crystal  symmetry  case  functional  calculated energy gap [eV]
AmCl2  P21/c  -  HSE  2.15
HgZnSn2Sb4  Aem2, orthorhombic  -  vdW-DF-cx  0.00
Zn4Be3Se3Te4  R3m, rhombohedral  -  HSE  1.87
Zr2IrCo  R-3m, rhombohedral  +1.5% shear deformation between [110] and [001]  PBEsol+DMFT  0.00
TaPtSe4  P-3m1, trigonal  P-3m1-ordered, unlike-pair fraction 0%  HSE06+D3(BJ)  0.00
CdHg5SSe5  P3m1, trigonal  -  SOGGA11  0.24
Cu2SiSe3  Cc, monoclinic  under biaxial strain of -2.4% in the (010) plane, other dimensions fixed  GGA-PBEsol  0.50
Ag3Cu4  I4/mmm, tetragonal  under biaxial strain of -3% in the (001) plane, other dimensions fixed  MVS  0.00
W2Ru7Co  P3m1, trigonal  +4.5% shear deformation between [1-100] and [0001]  GGA-PBEsol  0.00
Ag2InF5  Cmcm  -1% biaxial strain in the (010) plane  LDA  0.80
Sr2MnBr6  R-3, rhombohedral  -  HSE  4.72
post-aragonite strontium carbonate  -  -  r²SCAN  5.24